With r²SCAN, we obtain for F4 La2 S2 Sr1 (I4/mmm) a square root of the c-axis mean-square displacement (MSD) of F at 298 K of 0.095 Å and a √⟨u_⊥c²⟩ of F at 298 K of 0.110 Å. Calculations on Ir1 Mn1 O6 Sc1 (P-31c) (for T = 300 K) with r2SCAN+U yield a phonon frequency below which 50% of the heat is carried for a grain size of 100 nm of 92 1/cm and a phonon frequency below which 90% of the heat is carried for a grain size of 100 nm of 259 1/cm.